Calculations on Ti3WCu4 in I4mm with PET-MAD-S 1.6 (machine-learned potential) yield an incompressibility of 151 GPa.

Calculations on a (100)-oriented BaCuGaP2 surface in I-4m2, No. 119 (5.9-Å-thick slab) with DFT-PBE yield an electronic density of states near the Fermi level (within about 0.2 eV) of 0.285 states/eV per atom.

With DFT-r2SCAN, we obtain for the point defect P(N) in WN in P6_3mc, No. 186 (on 1 of 18 sublattice sites) a ΔE_sub of -0.2 eV.

Calculations on a (10-10)-oriented C14 Be2Fe surface in P6_3/mmc, No. 194 (3.6-Å-thick slab) with DFT-PBEsol yield a mean distance to the closest neighbouring atom of 2.126 Å, a film thickness measured between the outermost atomic centers of 2.525 Å and a minimum atomic pair distance r_min of 1.996 Å.

With r2SCAN+rVV10, we obtain for the point defect V(N) (q = 0) (site 2 of 6) in ScGa2Al3N6 in Cm, No. 8 (supercell size: 36 atoms, reference: pure elements) (remark: doubtful) a formation energy of 5.0 eV.

Calculations on SrNbO3 in C2/m with DFT-PBEsol yield an electronic density of states near the Fermi level (within about 0.4 eV) of 0.240 states/eV per atom.

Calculations on a (11-20)-oriented GeSiCSn surface in P3m1, No. 156 (7.4-Å-thick slab) with rev-vdW-DF2 (remark: doubtful: it includes the strain energy of another functional's geometry) yield a surface energy per unit area of 1.0 J m⁻².

Experimentally, GaS (hexagonal (lamellar), P63/mmc) has a density of 3.86 g/cm³. Calculations on GaS in P63mc with r2SCAN+D3(BJ) yield an a of 3.579 Å, a unit-cell parameter c of 31.07 Å, a mass per unit volume of 3.924 g/cc, a mean distance to the closest neighbouring atom of 2.326 Å and a mean interlayer d-spacing of 7.767 Å.

In experiments on SnS (Pnma), the electron affinity is 3.65 eV (single crystal, 300 K, XPS and IPES). With HSEsol, we obtain for the (110) face of herzenbergite (SnS) (3.8-Å-thick slab) a CBM depth below vacuum of 4.2 eV.

Calculations on the point defect V(Hf) (q = 0) in HfRu in Cmmm, No. 65 (biaxial ε∥ = -2% on (110), 32 atoms/cell) with DFT-PBEsol yield an average nearest-neighbor outward relaxation at the defect site of -0.024 Å and a maximum host-atom displacement of 0.124 Å.

Calculations on the (101) surface of NaBi in P4/mmm (14.1 Å film) with SevenNet-l3i5 (machine-learned potential) yield a surface energy per unit area of 0.2 J m⁻².

Calculations on ordered Hf0.25Ti0.25Zr0.5O2 in P-1, No. 2 with DFT (LDA) (remark: doubtful) yield an electron effective mass of 0.93 m_0.

Calculations on a (110)-oriented PbGe surface in F-43m, No. 216 (11.4-Å-thick slab) with DFT-PBE yield a mean distance to the closest neighbouring atom of 2.784 Å, a film thickness measured between the outermost atomic centers of 9.805 Å and a minimum atomic pair distance r_min of 2.758 Å.

Calculations on a (110)-oriented Ge-IV surface (H-terminated 9.8 Å slab) with DFT-r2SCAN yield a CBM depth below vacuum of 4.3 eV.

With DFT-PBEsol, we obtain for the point defect In(W) (next to 6 S) in ordered WS1.5Te0.5 in P-3m1, No. 164 (25% In doping) a calculated HOMO-LUMO energy gap ΔEHL of 0.000 eV.

In the lab, CuO (tenorite, C2/c) shows a work function of 5.3 eV. Calculations on a (101)-oriented CuO surface in P4_2/mmc, No. 131 (12.6-Å-thick slab) with DFT-r2SCAN yield a vacuum work function of 5.5 eV.